Calculated properties

BaZrN2 [I-42d] by PET-OMat-S (machine-learned potential) → volume 20.1 Å³/atom